Calculated properties

Within r2SCAN+D3(BJ)-ATM, ZrSn3S8 (R-3m) (+1.6% uniaxial strain along [0001]) is found to have an electron effective mass m* of 0.45 mₑ. tetragonal Ti4LaCa2NaO12 (P-42m, #111) (+1.6% biaxial strain parallel to (100)) was studied in DFT (PBE), where its electron effective mass m* equals 0.72 mₑ. In experiments on TiBaO3 (P4mm), the electron mass is 6.5 m_e (n-type). Within DFT (PBEsol), rhombohedral TiBaO3 (+3% axial strain along [0001] at fixed cross-section) is found to have an electron effective mass m* of 1.29 mₑ. monoclinic GeHf3O8 (C2, #5) was studied in r2SCAN+rVV10, where its electron effective mass m* equals 0.68 mₑ.